First-principles data

When HfO2 (phase not stated) is measured, the cohesive energy is 7.98 eV per atom (atomization enthalpy at 298 K, from measured heats, thermochemical cycle). When HfO2 (tetragonal, P42/nmc) is measured, the density is 10.1 g/cm³. Calculations on orthorhombic-I HfO2 in Pbca with r2SCAN yield a volumetric mass density of 10.55 g/cm³, a signed distance to the hull of all other phases (positive above) of 15 meV per atom and a cohesive energy E_c of 7.80 eV/atom.

Calculations on Ba3Ir2O7 in I4/mmm with r2SCAN yield a volumetric mass density of 8.72 g/cm³, a signed distance to the hull of all other phases (positive above) of 56 meV per atom, a cohesive energy E_c of 5.32 eV/atom and a Fermi-level density of states of 0.44 per eV per atom.

Calculations on La16FePd31B32C16 in I-42m with PBEsol yield a volumetric mass density of 8.11 g/cm³, a signed distance to the hull of all other phases (positive above) of 22 meV per atom and a Fermi-level density of states of 0.40 per eV per atom.

With r2SCAN, we obtain for Sc4TlSe3 in R-3m, no. 166 a volumetric mass density of 5.99 g/cm³, a signed distance to the hull of all other phases (positive above) of 27 meV per atom, a cohesive energy E_c of 4.66 eV/atom and a Fermi-level density of states of 0.60 per eV per atom.

With r2SCAN, we obtain for Zr2HfSi2 in P4/mbm, no. 127 a volumetric mass density of 7.50 g/cm³, a signed distance to the hull of all other phases (positive above) of -9 meV per atom, a cohesive energy E_c of 6.33 eV/atom and a Fermi-level density of states of 0.72 per eV per atom.

With r2SCAN, we obtain for orthorhombic InYO3 a volumetric mass density of 6.47 g/cm³, a signed distance to the hull of all other phases (positive above) of 44 meV per atom and a cohesive energy E_c of 5.83 eV/atom.

Calculations on Zr7TiPd16Ga8 in Fm-3m with r2SCAN yield a volumetric mass density of 9.38 g/cm³, a signed distance to the hull of all other phases (positive above) of 47 meV per atom, a cohesive energy E_c of 4.88 eV/atom and a Fermi-level density of states of 0.67 per eV per atom.

Calculations on ReGe2 in C2/m, no. 12 with r2SCAN yield a volumetric mass density of 11.40 g/cm³, a signed distance to the hull of all other phases (positive above) of 34 meV per atom, a cohesive energy E_c of 5.07 eV/atom and a Fermi-level density of states of 0.38 per eV per atom.